K2HfRuO6 (space group Fm-3m) was studied in GGA-PBEsol (remark: doubtful; without LO-TO splitting), where its highest zone-center phonon equals 839 cm-1.